Simulation summary

According to PET-OMat-S (machine-learned potential), Ca2Pd (I4/mcm) has an enthalpy of formation of -0.52 eV atom⁻¹. According to PBEsol, InGaAlN3 (Cm) (+0.8% biaxial strain in the (010) plane) has an atomic volume of 12.4 Å3/atom. According to MACE-MPA-0 (machine-learned potential), InGa2N3 (I-4m2) (+3% uniaxial strain along [001]) has an energy difference ΔE with respect to the unstrained lattice of 4.683 meV/atom and a σ (uniaxial, tension positive) of 4.003 GPa. According to SCAN+rVV10, lead tin sulfide (PbSnS₂) (Amm2) has an atomic volume of 24.8 Å3/atom. According to MACE-MPA-0 (machine-learned potential), yttrium platinum phosphide (YPt₃P) (I4mm) has a second-order elastic constant C44 of 55.71 GPa, a Poisson's ratio νH in the Hill approximation of 0.362, a longitudinal sound speed in the polycrystalline material of 4.238 km/s, a speed of sound (shear waves, polycrystal) of 1.970 km/s and a Debye temperature from elastic constants of 253.9 K. According to MS-B86bl, KSe₄S₄ (I-4) has an electronic DOS in a window of about ±0.4 eV centered on the Fermi energy of 0.569 states/eV per atom. At the SOGGA level, FeSeS (Pmn21) shows an atomic volume of 14.2 Å3/atom. At the r2SCAN level, AlInSi₂O₇ (C2) shows a speed of sound (shear waves, polycrystal) of 4.020 km/s and a Debye temperature from elastic constants of 609.5 K. At the SOGGA level, In₃GaPSb₃ (Pm) shows a GH of 22.06 GPa, an E_Hill of 57.72 GPa, a Poisson's ratio νH in the Hill approximation of 0.308, an estimated Vickers hardness (empirical correlation) of 3.331 GPa, a longitudinal sound speed in the polycrystalline material of 3.786 km/s and a speed of sound (shear waves, polycrystal) of 1.994 km/s. According to PET-OMat-S (machine-learned potential), Cd₅Hg₂S₆Se (Imm2) has a GH of 16.80 GPa, an E_Hill of 45.37 GPa, a Poisson's ratio νH in the Hill approximation of 0.350, a longitudinal sound speed in the polycrystalline material of 3.660 km/s, a speed of sound (shear waves, polycrystal) of 1.757 km/s and a Debye temperature from elastic constants of 196.3 K. At the r2SCAN level, lanthanum diselenide (LaSe₂) (C2/m) shows a lowest zone-center optical phonon frequency (negative if imaginary) of 56.68 1/cm, a direction-averaged optical dielectric constant of 7.966 and a long-wavelength index of refraction (isotropic average) of 2.822. According to HISS, the Nb-Al compound NbAl₂ (Pmmn) has an atomic volume of 16.8 Å3/atom. According to r2SCAN+rVV10, RbMoF6 (R-3) has a highest spin moment of any atom of 0.612 μB. At the optB88-vdW level, cesium silver gold telluride (Cs₂AgAuTe₂) (P-6m2) shows an atomic volume of 38.2 Å3/atom. According to r2SCAN, the V-Co compound V₂Co (Fmmm) has an atomic volume of 12.0 Å3/atom. According to BEEF-vdW, Ti₃Zn₆Si₂Ge (C2/m) has an electronic DOS in a window of about ±0.4 eV centered on the Fermi energy of 0.397 states/eV per atom and an excess enthalpy over a mechanical mixture of P4/mmm TiZn₂Si and P4/mmm TiZn₂Ge of 2.535 meV/atom.